ordered Mg0.5Zn0.5O in Cm, no. 8, N at the O position (site 5 of 6), with 8.33% nitrogen; DFT-LDA; net spin moment of the cell 1 μB; largest spin moment on one atom 0.711 μB
sodium chromium oxide in C2/m, no. 12, neutral Na vacancy defect, cell size N_atoms = 32; r²SCAN (remark: doubtful); net spin moment of the cell 0.056 μB; largest spin moment on one atom 2.726 μB
CrAlO2Cl2 in Pmm2, no. 25, N at the O position (site 2 of 2), with 25% nitrogen; PBE+D3(BJ); net spin moment of the cell 5 μB; largest spin moment on one atom 2.396 μB
Na3Cl2I in P-3m1, no. 164, neutral H interstitial, 24-atom supercell, +2.4% in-plane biaxial strain, (0001)-oriented in the ordered crystal's frame; GGA-PBEsol; net spin moment of the cell 1 μB; largest spin moment on one atom 0.462 μB
GaAl5Sb6 in Pm, neutral Sb vacancy (site 5 of 6), 24-atom cell; r2SCAN+D3(BJ) (remark: doubtful); net spin moment of the cell 0.333 μB; largest spin moment on one atom 0.029 μB
rhombohedral tetraboron carbide, neutral B vacancy defect (next to 5 B and 1 C), cell size N_atoms = 30; GGA-PBEsol (remark: doubtful); net spin moment of the cell 0.366 μB; largest spin moment on one atom 0.045 μB
ordered Ga0.5Al0.5N in C222, no. 21, neutral Al vacancy defect, biaxial ε∥ = -1.5% in (110) ({100} in cubic indices), 32 atoms/cell; GGA-PBEsol; net spin moment of the cell 3 μB; largest spin moment on one atom 0.420 μB
GeBi2Te4, Pb at the Bi position in a sheet, +1% in-plane biaxial strain, 1 in 8 substituted; PW91 (remark: doubtful); net spin moment of the cell 0.000 μB; largest spin moment on one atom 0.000 μB
MgScGaO4 in R3m, no. 160, neutral Mg antisite on the Ga site, cell size N_atoms = 28; RPBE; net spin moment of the cell 1 μB; largest spin moment on one atom 0.164 μB
WMoS2Se2 in P-3m1, Nb substituting for W, 1 in 6; r2SCAN+D3(BJ) (remark: doubtful); net spin moment of the cell 0.274 μB; largest spin moment on one atom 0.059 μB
ordered Sc0.5Al0.5N in P3m1, no. 156, neutral Sc vacancy defect, cell size N_atoms = 36; BLYP; net spin moment of the cell 3.001 μB; largest spin moment on one atom 0.461 μB
PbFCl in P6_3/mmc, no. 194, O at the F position, with 12.5% oxygen; revTPSS; net spin moment of the cell 1 μB; largest spin moment on one atom 0.693 μB
orthorhombic magnesium silicon nitride in Pna2_1, no. 33, Sb at the Si position, with 12.5% antimony; GGA-PBEsol; net spin moment of the cell 0.999 μB; largest spin moment on one atom 0.176 μB
Zn2Mn3O8 in P6_3mc, no. 186, neutral O vacancy defect (next to 3 Mn and 1 Zn), cell size N_atoms = 26; GGA-PBE (remark: doubtful: the moment doesn't fit the electron count, so bands are partly filled on this k-mesh); net spin moment of the cell 19.74 μB; largest spin moment on one atom 2.817 μB
ordered Mo0.5W0.5Se2 in P-6m2, no. 187, neutral W vacancy defect, cell size N_atoms = 24; PBE+D3(BJ) (remark: doubtful: the moment doesn't fit the electron count, so bands are partly filled on this k-mesh); net spin moment of the cell 0.750 μB; largest spin moment on one atom 0.097 μB
Bi2InSbTe6, neutral Bi vacancy defect (site 2 of 2) in a sheet, cell size N_atoms = 20; PBE+D3 (remark: doubtful: the moment doesn't fit the electron count, so bands are partly filled on this k-mesh); net spin moment of the cell 0.851 μB; largest spin moment on one atom 0.196 μB
Na4Br3Cl in Pm-3m, Te substituting for Br, 16.7% Te; r2SCAN+rVV10; net spin moment of the cell 1 μB; largest spin moment on one atom 0.441 μB
ordered Hf0.5Zr0.5Se2 in P-3m1, no. 164, Br at the Se position (next to 3 Zr), 25% Br doping, +1.5% biaxial strain in the (0001) plane; GGA-PBE (remark: doubtful); net spin moment of the cell 0.269 μB; largest spin moment on one atom 0.278 μB
InBF4 in Pnma, Se substituting for F (site 3 of 3), 1 in 16; r²SCAN (remark: doubtful); net spin moment of the cell 0.500 μB; largest spin moment on one atom 0.186 μB
ordered BaZr0.5Ti0.5O3 in Cm, no. 8, neutral O vacancy defect (next to 1 Ti), cell size N_atoms = 30; PBE+U; net spin moment of the cell 1.983 μB; largest spin moment on one atom 0.479 μB
ZnN4H8Br2 in C2/m, neutral N-on-Br antisite, 30-atom cell; rSCAN; net spin moment of the cell 2 μB; largest spin moment on one atom 1.247 μB
HgMnO3 in Pm-3m, no. 221, Ag at the Hg position, with 12.5% silver; HSE03; net spin moment of the cell 25.01 μB; largest spin moment on one atom 2.523 μB
In2AlSbAs2 in I-4m2, no. 119, neutral Al vacancy defect, 30-atom supercell, -3% in-plane biaxial strain, (001)-oriented in the ordered crystal's frame; PBE+D3(BJ) (remark: doubtful); net spin moment of the cell 0.001 μB; largest spin moment on one atom 0.000 μB
cotunnite-type CaH2 in Pnma, neutral H vacancy (11-fold site), 48-atom cell; DFT-LDA; net spin moment of the cell 1 μB; largest spin moment on one atom 0.048 μB
B1 lead monotelluride, In at the Pb position, 1/16 substitution; HSE (remark: doubtful); net spin moment of the cell 1 μB
YSc2InN4 in I-4m2, no. 119, neutral Y vacancy defect, cell size N_atoms = 32; DFT-LDA (remark: doubtful: the moment doesn't fit the electron count, so bands are partly filled on this k-mesh); net spin moment of the cell 0.610 μB; largest spin moment on one atom 0.074 μB
CuAlSiSe4 in I-4, no. 82, neutral Al vacancy defect, cell size N_atoms = 35; GGA-PBE; net spin moment of the cell 1 μB; largest spin moment on one atom 0.097 μB
scandium orthotantalate in Pc, no. 7, N at the O position (site 1 of 4), with 12.5% nitrogen; DFT-LDA; net spin moment of the cell 0.924 μB; largest spin moment on one atom 0.553 μB
AuAsO4 in C2/c, no. 15, neutral Au vacancy defect, cell size N_atoms = 36; vdW-DF; net spin moment of the cell 2.999 μB; largest spin moment on one atom 0.550 μB
MgCdS2 in R3m, Bi substituting for S (next to 3 Cd and 1 Mg), 1 in 14; r²SCAN; net spin moment of the cell 1 μB; largest spin moment on one atom 0.291 μB
willemite-II Si3N4 in I-43d, C substituting for N, 1 in 16; mBJ; net spin moment of the cell 1 μB; largest spin moment on one atom 0.411 μB
NbVO5 in Cc, no. 9, N at the O position (site 3 of 5), with 5% nitrogen; GGA-PBEsol; net spin moment of the cell 1 μB; largest spin moment on one atom 0.505 μB